Relaxed structures from a DFT study of Ga on Al's site next to Ti on Al's site in AlN (P63mc)

They can include metastable forms, forms that only their symmetry keeps from distorting, and reference structures, such as a clean host or a free molecule. Many lattices were held, and may come from another functional. Learned potentials proposed many of the starting structures, and made any amorphous part.

A supercell with the defect (78 Al, 1 Ga, 80 N and 1 Ti atoms, net moment 1 μB), relaxed in HSE06:
160
Lattice="-12.4285 0 0 6.2142 -5.3817 9.9579 -1.5536 13.4542 0" pbc="T T T"
Al -12.433 1.802 0.002
Al -9.316 1.8 0.001
Al -3.111 1.797 0.002
Al -10.874 4.482 0
Al -7.765 4.489 0.008
Al -4.663 4.481 0
Al -1.555 4.485 0
Al -12.427 7.169 0.002
Al -9.317 7.172 0.007
Al -6.216 7.175 0.007
Al -3.11 7.166 0.001
Al -1.561 9.847 0.008
Al -9.314 12.557 0.001
Al -6.218 12.559 0
Al -3.122 12.555 0.002
N -7.769 -0.898 1.901
N -4.662 -0.897 1.899
N -1.558 -0.894 1.904
N -9.321 1.791 1.9
N -6.215 1.789 1.897
N -3.108 1.794 1.901
N 0 1.794 1.902
N -10.876 4.481 1.899
N -7.767 4.488 1.915
N -4.66 4.48 1.898
N -1.553 4.483 1.9
N -9.317 7.173 1.914
N -6.218 7.174 1.913
N -3.107 7.172 1.898
N 0 7.174 1.9
N -10.877 9.868 1.898
N -7.768 9.87 1.895
N -4.658 9.868 1.896
N -1.554 9.858 1.907
N -10.874 -0.896 1.958
Al -10.876 0.902 2.501
Al -7.769 0.895 2.49
Al -4.66 0.896 2.489
Al -1.554 0.898 2.491
Al -9.326 3.584 2.485
Al -6.209 3.581 2.484
Al -3.106 3.587 2.489
Al -0.001 3.587 2.491
Al -10.879 6.274 2.484
Al -7.767 6.279 2.513
Al -4.657 6.273 2.483
Al -1.553 6.277 2.487
Al -9.322 8.977 2.482
Al -6.213 8.978 2.481
Al -3.109 8.966 2.489
Al 0.001 8.968 2.491
Al -10.871 11.659 2.501
Al -7.768 11.663 2.489
Al -4.661 11.663 2.489
Al -1.561 11.656 2.492
N -9.32 -1.79 4.397
N -6.213 -1.789 4.389
N -3.105 -1.789 4.387
N -0.005 -1.796 4.394
N -7.768 0.897 4.391
N -4.656 0.894 4.388
N -1.552 0.9 4.391
N 1.549 0.9 4.397
N -9.33 3.579 4.382
N -6.204 3.576 4.38
N -3.104 3.586 4.39
N 0 3.589 4.392
N -7.768 6.277 4.447
N -4.65 6.272 4.377
N -1.553 6.276 4.385
N 1.543 6.274 4.38
N -9.324 8.986 4.376
N -6.212 8.986 4.375
N -3.108 8.968 4.388
N 0.001 8.97 4.392
Al -7.767 -0.897 4.982
Al -4.658 -0.898 4.979
Al -1.553 -0.894 4.98
Al 1.549 -0.897 4.977
Al -9.325 1.786 4.982
Al -6.209 1.784 4.979
Al -3.105 1.792 4.979
Al -0.002 1.796 4.983
Al -7.766 4.444 4.957
Al -4.658 4.481 4.974
Al -1.553 4.485 4.979
Al 1.553 4.484 4.977
Al -9.354 7.198 4.956
Al -6.181 7.197 4.959
Al -3.102 7.175 4.974
Al -0.006 7.176 4.976
Al -7.768 9.871 4.974
Al -4.656 9.874 4.976
Al -1.556 9.866 4.98
Al 1.55 9.873 4.982
N -6.116 7.243 6.836
N -9.422 7.258 6.842
N -6.216 -3.582 6.874
N -3.09 -3.564 6.873
N -0.002 -3.585 6.88
N 3.091 -3.563 6.88
N -7.768 -0.9 6.881
N -4.654 -0.903 6.881
N -1.55 -0.888 6.881
N 1.544 -0.897 6.879
N -6.199 1.763 6.879
N -3.105 1.792 6.881
N -0.001 1.798 6.883
N 3.097 1.766 6.881
N -7.756 4.343 6.851
N -4.659 4.481 6.875
N -1.552 4.484 6.881
N 1.56 4.488 6.881
N -3.088 7.178 6.87
N -0.017 7.18 6.875
Ti -7.794 6.245 7.34
Al -6.212 -1.79 7.467
Al -3.097 -1.784 7.472
Al -0.004 -1.794 7.469
Al 3.099 -1.781 7.468
Al -7.766 0.89 7.468
Al -4.649 0.885 7.473
Al -1.551 0.901 7.473
Al 1.543 0.888 7.472
Al -6.187 3.544 7.474
Al 3.091 3.547 7.473
Al -3.103 3.585 7.469
Al 0.001 3.59 7.471
Al -4.634 6.286 7.456
Al -1.554 6.279 7.469
Al 1.525 6.291 7.468
Al -6.194 9.001 7.46
Al -3.106 8.97 7.463
Al -0.004 8.974 7.466
Al 3.087 9.011 7.474
N -4.621 6.255 9.348
N -1.555 -4.486 9.367
N 1.553 -4.483 9.368
N 4.658 -4.48 9.373
N -4.661 -4.437 9.352
N -6.216 -1.788 9.368
N -3.101 -1.786 9.374
N -0.003 -1.794 9.373
N 3.105 -1.791 9.37
N -4.655 0.895 9.375
N -1.551 0.898 9.375
N 1.548 0.893 9.374
N 4.66 0.896 9.369
N -6.211 3.579 9.372
N -3.103 3.58 9.371
N 0.001 3.587 9.372
N 3.1 3.573 9.369
N -7.817 6.242 9.393
N -1.551 6.279 9.368
N 1.542 6.28 9.365
Al -0.002 -3.59 9.955
Al -4.657 4.476 9.957
Al -1.553 4.486 9.955
Al 1.555 4.485 9.955
Ga -6.22 7.169 9.956
